DFT results

formula, case, method, remark, stable charge across the gap of Ge [e]
Ge-Ge + O complex at a regular bond near the nitrided GeO2/Ge(001) interface, "1.1 Å deep in Ge, measured from interface 2", TASK, one site in one model; shallow levels aren't counted; the defect moves or rebonds away from this site, 0.00